DFT results

orthorhombic InSiAs (Imm2) was studied in r2SCAN+rVV10, where its mean Bader charge (In) equals 0.69 e, its mean Bader charge (Si) equals 0.27 e and its mean Bader charge (As) equals -0.96 e.
orthorhombic Ba2HfF8 (Pnma) was studied in DFT (r2SCAN), where its mean Bader charge (Ba) equals 1.76 e, its mean Bader charge (Hf) equals 2.90 e and its mean Bader charge (F) equals -0.80 e.
tetragonal TiNbZn (P4/nmm) was studied in DFT (r2SCAN), where its mean Bader charge (Ti) equals 0.90 e, its mean Bader charge (Nb) equals -0.31 e and its mean Bader charge (Zn) equals -0.59 e.
monoclinic Ir3PdSi4 (Pm) was studied in DFT (r2SCAN), where its mean Bader charge (Ir) equals -1.38 e, its mean Bader charge (Pd) equals -0.59 e and its mean Bader charge (Si) equals 1.18 e.
Within DFT (r2SCAN), rhombohedral MgAg6Zn8 (R-3) is found to have a mean Bader charge (Mg) of 1.55 e, a mean Bader charge (Ag) of -0.36 e and a mean Bader charge (Zn) of 0.08 e.
Within DFT (r2SCAN), trigonal BaCa2O3 (P-3m1) is found to have a mean Bader charge (Ba) of 1.45 e, a mean Bader charge (Ca) of 1.54 e and a mean Bader charge (O) of -1.51 e.
Ag2CuRhF6 (P21/c) was studied in DFT (r2SCAN), where its mean Bader charge (Ag) equals 0.81 e, its mean Bader charge (Cu) equals 1.08 e, its mean Bader charge (Rh) equals 1.49 e and its mean Bader charge (F) equals -0.70 e.
monoclinic Eu2FeSbO6 (C2/m) was studied in r2SCAN+U, where its mean Bader charge (Eu) equals 1.87 e, its mean Bader charge (Fe) equals 1.53 e, its mean Bader charge (Sb) equals 3.03 e and its mean Bader charge (O) equals -1.38 e.
Within DFT (r2SCAN), tetragonal Ti2ZnIn (P4/mmm) is found to have a mean Bader charge (Ti) of 0.92 e, a mean Bader charge (Zn) of -0.87 e and a mean Bader charge (In) of -0.97 e.
C14H21NO3 (P21) was studied in r2SCAN+rVV10, where its mean Bader charge (C) equals 0.21 e, its mean Bader charge (H) equals 0.10 e, its mean Bader charge (O) equals -1.25 e and its mean Bader charge (N) equals -1.21 e.
tetragonal SrSc4Pt5 (P4/mmm) was studied in DFT (r2SCAN), where its mean Bader charge (Sr) equals 1.31 e, its mean Bader charge (Sc) equals 1.68 e and its mean Bader charge (Pt) equals -1.61 e.
monoclinic C3H4KN3O4 (C2/m) was studied in r2SCAN+rVV10, where its mean Bader charge (K) equals 0.89 e, its mean Bader charge (C) equals 1.96 e, its mean Bader charge (O) equals -1.26 e, its mean Bader charge (N) equals -1.34 e and its mean Bader charge (H) equals 0.58 e.
Within DFT (r2SCAN), orthorhombic ZrTiZn4 (Pmmm) is found to have a mean Bader charge (Zr) of 1.28 e, a mean Bader charge (Ti) of 1.22 e and a mean Bader charge (Zn) of -0.63 e.
Within r2SCAN+rVV10, rhombohedral Y4S3 (R-3m) is found to have a mean Bader charge (Y) of 1.32 e and a mean Bader charge (S) of -1.76 e.
Within DFT (r2SCAN), tetragonal Ba5InSi2 (I4/mcm) is found to have a mean Bader charge (Ba) of 1.05 e, a mean Bader charge (In) of -2.01 e and a mean Bader charge (Si) of -1.62 e.
tetragonal La2MgAl7 (P-4m2) was studied in DFT (r2SCAN), where its mean Bader charge (La) equals 1.32 e, its mean Bader charge (Mg) equals 1.46 e and its mean Bader charge (Al) equals -0.59 e.
CsNaFeO3 (Cmcm) was studied in r2SCAN+U, where its mean Bader charge (Cs) equals 0.82 e, its mean Bader charge (Na) equals 0.88 e, its mean Bader charge (Fe) equals 1.83 e and its mean Bader charge (O) equals -1.17 e.
Within DFT (r2SCAN), Ba2InO4 (I4/mmm) is found to have a mean Bader charge (Ba) of 1.56 e, a mean Bader charge (In) of 1.94 e and a mean Bader charge (O) of -1.27 e.
Within r2SCAN+U, trigonal Ba3ScPu2O9 (P3m1) is found to have a mean Bader charge (Ba) of 1.59 e, a mean Bader charge (Sc) of 2.10 e, a mean Bader charge (Pu) of 2.47 e and a mean Bader charge (O) of -1.31 e.
Within DFT (r2SCAN), tetragonal Hf5MnCo4 (P4/mmm) is found to have a mean Bader charge (Hf) of 1.32 e, a mean Bader charge (Mn) of -1.23 e and a mean Bader charge (Co) of -1.35 e.
hexagonal PrAuPb (P63/mmc) was studied in DFT (r2SCAN), where its mean Bader charge (Pr) equals 1.58 e, its mean Bader charge (Au) equals -1.04 e and its mean Bader charge (Pb) equals -0.53 e.
Within r2SCAN+rVV10, Sr3Y3MgTe8 (R-3m) is found to have a mean Bader charge (Sr) of 1.45 e, a mean Bader charge (Y) of 1.83 e, a mean Bader charge (Mg) of 1.65 e and a mean Bader charge (Te) of -1.43 e.
Within r2SCAN+rVV10, triclinic Cs4Al2S5 (P-1) is found to have a mean Bader charge (Cs) of 0.80 e, a mean Bader charge (Al) of 2.34 e and a mean Bader charge (S) of -1.58 e.
cubic ScPtZn2 (Fm-3m) was studied in DFT (r2SCAN), where its mean Bader charge (Sc) equals 1.55 e, its mean Bader charge (Pt) equals -1.58 e and its mean Bader charge (Zn) equals 0.01 e.
tetragonal LaPtAuCd2 (I4mm) was studied in DFT (r2SCAN), where its mean Bader charge (La) equals 1.68 e, its mean Bader charge (Pt) equals -1.22 e, its mean Bader charge (Au) equals -0.96 e and its mean Bader charge (Cd) equals 0.25 e.
W3Mo9Ge4 (Pm) was studied in DFT (r2SCAN), where its mean Bader charge (W) equals 0.12 e, its mean Bader charge (Mo) equals 0.22 e and its mean Bader charge (Ge) equals -0.59 e.
Within r2SCAN+rVV10, triclinic Sr3SnN (P-1) is found to have a mean Bader charge (Sr) of 1.30 e, a mean Bader charge (Sn) of -1.90 e and a mean Bader charge (N) of -2.01 e.
cubic SrCa3Mg (Pm-3m) was studied in DFT (r2SCAN), where its mean Bader charge (Sr) equals 0.90 e, its mean Bader charge (Ca) equals 0.68 e and its mean Bader charge (Mg) equals -2.94 e.
LaZn13 (Fm-3c) was studied in DFT (r2SCAN), where its mean Bader charge (La) equals 1.51 e and its mean Bader charge (Zn) equals -0.12 e.
tetragonal KCu4Se3 (P4/mmm) was studied in DFT (r2SCAN), where its mean Bader charge (K) equals 0.82 e, its mean Bader charge (Cu) equals 0.41 e and its mean Bader charge (Se) equals -0.82 e.
orthorhombic K3InSb2 (Ibam) was studied in r2SCAN+rVV10, where its mean Bader charge (K) equals 0.75 e, its mean Bader charge (In) equals 0.38 e and its mean Bader charge (Sb) equals -1.32 e.
Within r2SCAN+rVV10, trigonal (NH4)2SnF6 (P-3m1) is found to have a mean Bader charge (N) of -1.14 e, a mean Bader charge (H) of 0.51 e, a mean Bader charge (Sn) of 2.82 e and a mean Bader charge (F) of -0.77 e.